Simulation summary

w-CoO(0001) with a bridging OH density of 5.7 × 10¹⁴ cm⁻² (Co native oxide model), reaction O-H* + Hf(NMe2)4 → O-Hf(NMe2)3* + HNMe2 (Hf(NMe2)4 = tetrakis(dimethylamido)hafnium) at a full inhibitor layer of aniline (bound by aniline + OH* → C6H6N* + H2O; 3.6 per nm²), less one molecule per cell,, 1.40 nm² cell, gas at 10 Pa; transition-state theory on r²SCAN+rVV10 (remark: not checked against measurements; the reference layer relaxed to a lower form; with estimated vibrations); log10(A / s⁻¹) for the reaction from the adsorbed state at 250 °C 9.9; decadic logarithm of the rate coefficient in s⁻¹ for reaction out of the adsorbed state at 250 °C -0.2
clean Cu(111), reaction Hf(OiPr)4 → C12H27HfO4* + H* (by C-H scission; Hf(OiPr)4 = tetraisopropoxohafnium) at a full inhibitor layer of acetylacetone (enol) (bound by Hacac → C5H7O2* + ½ H2; 2.7 per nm²), 1.48 nm² cell, gas at 10 Pa; transition-state theory on r²SCAN+rVV10 (remark: not checked against measurements; an unconfirmed saddle; the inhibitors move aside, over an unknown barrier; with estimated vibrations); log10(A / s⁻¹) for the reaction from the adsorbed state at 250 °C 13.1; decadic logarithm of the rate coefficient in s⁻¹ for reaction out of the adsorbed state at 250 °C 3.2